Calculated properties

[r²SCAN+rVV10 on rescaled PBEsol geometries] NiSi2, open [11-2] step on the (111) surface, CaF2 structure type, without reconstruction, one-layer-tall step (remark: this method missed its lab check; not converged with the slab's thickness or the k-mesh): step-edge energy per unit length normalised by that of the close-packed B-type edge (triangular microfacet) = 1.69